Calculated properties

BEEF-vdW gives CuPt7Au (space group #44) (remark: doubtful: it includes the strain energy of another functional's geometry) an energy of mixing from Pt8Au and Cu8Au in the Immm structure of -35.93 meV/atom.